Task: estimate the rev-vdW-DF2//r2SCAN+rVV10 result for the reaction OH* + aniline → NHPh* + H2O (surface group's replacement) on non-crystalline SiO2 with 4.1 surface OH per nm² (1.45 nm² supercell) (remark: not checked against measurements; a higher saddle may lie on the way; one patch of a glass that a learned potential made).
Answer: activation barrier from the adsorbed state 1.54 eV, transition state energy with respect to the isolated reactants 0.51 eV, energy barrier of the reverse surface reaction, from adsorbed products 0.62 eV and overall energy barrier including desorption (largest rise from any state to a later one) 1.54 eV

Task: estimate the rev-vdW-DF2//r2SCAN+rVV10 result for the etch step (*Si)GeF3 + HF(g) → *SiH + GeF4(g) (HF breaking the last Ge-Si back bond) on Si(111), with one H on each top Si atom (1.15 nm² cell) (remark: r2SCAN+rVV10 missed its lab check on barriers; a lower path may exist).
Answer: energy barrier from the adsorbed reactants to the transition state 2.01 eV, barrier height relative to the separated reactants 1.68 eV and backward activation energy Ea,b (adsorbed products as reference) 1.38 eV